Computed values

With r2SCAN+rVV10, we obtain for the reaction F* + Hf(NEtMe)4 → NEtMe* + HfF(NEtMe)3 (Hf(NEtMe)4 = tetrakis(ethylmethylamido)hafnium) on amorphous HfO2 with 6.7 F per nm² (1.19 nm² cell) (remark: one patch of a glass that a learned potential made; the slab has a lower form) a r(N–Hf) for the bond formed, product structure of 2.01 Å.